DFT results

When the (001) surface of InAl3N4 [Cm] (ending in Al over N and N, from the bulk band edges) is calculated with DFT-r2SCAN, the ionization potential (IP) is 5.49 eV.

When the (001) surface plane of ZnC4N6 (Zn(dca)2) [No. 62] (N (out of C2N) termination above 2 C (out of C2N) and N, from the bulk band edges) is calculated with r²SCAN+rVV10, the ionization potential (IP) is 7.18 eV.

We ran DFT-r2SCAN on the (11-20) surface plane of rhombohedral perovskite lanthanum gallium oxide (2 O termination above O, from the bulk band edges) and found that its ionization potential (IP) is 6.69 eV.

We ran DFT-HSE06 on the (101) surface plane of SrCuF4 [No. 140] (F termination above Cu, from the bulk band edges) and found that its ionization potential (IP) is 9.00 eV.

We ran DFT-HSE06 on the (110) surface of Cu6Fe2SnS8 [P-4m2] (ending in half a plane of Cu over 2 S, from the bulk band edges) and found that its ionization potential (IP) is 5.87 eV.

We ran DFT-HSE06 on the (001) surface plane of SrFeTeO6 [No. 5] (a half layer of Sr termination above O, from the bulk band edges) and found that its ionization potential (IP) is 4.79 eV.

We ran DFT-r2SCAN on the (111) surface plane of Ba2BiIrO6 [No. 2] (a half layer of Bi termination above Ba, from the bulk band edges) and found that its ionization potential (IP) is 3.05 eV.

When the (100) surface plane of Ba2MgAl2As4 [No. 12] (As termination above Al, from the bulk band edges) is calculated with r²SCAN+rVV10, the ionization potential (IP) is 4.26 eV.

We ran DFT-r2SCAN on the (103) surface of T′-Nd2CuO4 [I4/mmm] (ending in half a plane of O over O and Nd, from the bulk band edges) (remark: 4f levels left out) and found that its ionization potential (IP) is 5.51 eV.

When the (001) surface plane of ordered Hg0.5Zn0.5S [No. 115] (a half layer of Hg termination above S, from the bulk band edges) is calculated with DFT-r2SCAN, the ionization potential (IP) is 5.58 eV.

We ran DFT-r2SCAN on the (001) surface plane of BaMn2P2 [No. 139] (a half layer of Ba termination above P, from the bulk band edges) (remark: The ionisation energy lies outside the usual range, so it may be wrong) and found that its ionization potential (IP) is 1.14 eV.

We ran DFT-HSE06 on the (110) surface plane of K2CuCl4·2H2O [No. 136] (a half layer of K termination above Cl, from the bulk band edges) and found that its ionization potential (IP) is 6.65 eV.

We ran DFT-HSE06 on the (100) surface of Ca2PO3N [Pnma] (ending in O over Ca, from the bulk band edges) and found that its ionization potential (IP) is 4.55 eV.

We ran r²SCAN+rVV10 on the (101) surface of Cs2Bi2MnS5 [Pnma] (ending in S over Mn, from the bulk band edges) and found that its ionization potential (IP) is 4.71 eV.

We ran DFT-r2SCAN on the (30-1) surface plane of Fe2InO4 [No. 13] (O (out of InO2) termination above Fe, O (out of InO2), Fe, O, InO (out of InO2), O, Fe, O, InO (out of InO2) and O, from the bulk band edges) and found that its ionization potential (IP) is 4.63 eV.

We ran r²SCAN+rVV10 on the (111) surface plane of C9H7BrCuN3O2 [No. 2] (CNH2Br termination above CuC4N2H, from the bulk band edges) and found that its ionization potential (IP) is 4.61 eV.

We ran r²SCAN+U on the (11-1) surface plane of TaWO5 [No. 15] (a half layer of W termination above O, from the bulk band edges) and found that its ionization potential (IP) is 6.34 eV.

When the (100) surface of La2SnS5 [Pbam] (ending in S over S and La, from the bulk band edges) is calculated with DFT-r2SCAN, the ionization potential (IP) is 5.81 eV.

We ran DFT-HSE06 on the (0001) surface of BaTiV2O8 [P-3m1] (ending in half a plane of Ba over O, from the bulk band edges) and found that its ionization potential (IP) is 6.34 eV.

We ran DFT-HSE06 on the (100) surface plane of rutile-type nickel difluoride (F termination above Ni, from the bulk band edges) and found that its ionization potential (IP) is 9.57 eV.

When the (010) surface plane of double perovskite Sr2GdSbO6 (O termination above O and SrO, from the bulk band edges) is calculated with DFT-HSE06, the ionization potential (IP) is 7.19 eV.

When the (201) surface plane of beta-gadolinium molybdate [No. 113] (O (out of 3 O) termination above O, O, Gd, 2 O (out of 3 O) and O, from the bulk band edges) is calculated with DFT-r2SCAN, the ionization potential (IP) is 8.05 eV.

When the (010) surface plane of La(SO4)Cl [No. 14] (O (out of SO2) termination above Cl, SO (out of SO2), O, O, La, La, O, O and SO2, from the bulk band edges) is calculated with DFT-r2SCAN, the ionization potential (IP) is 8.80 eV.

We ran DFT-r2SCAN on the (010) surface plane of La8Cu3O16 [No. 1] (O termination above LaO, from the bulk band edges) and found that its ionization potential (IP) is 3.65 eV.